(100)-oriented BaAg₂Ge₂ surface (I4/mmm, #139), 9.1 Å slab; PBEsol; E_surf 0.88 J/m2
(010)-oriented PbSnS₂ surface (C2/m, #12), 8.2 Å slab; r²SCAN; avg. NN distance r_NN 2.644 Å; slab thickness between the outermost nuclei 6.508 Å; minimum interatomic distance 2.581 Å